{"formula": "KCr3O8", "sg": "P-1", "xc": "HSE06", "calculated widest band gap in the vicinity of the Fermi level [eV]": 2.908, "calculated energy gap between occupied and unoccupied states [eV]": 2.908, "highest spin magnetic moment among all atomic sites [μ_B]": 2.526}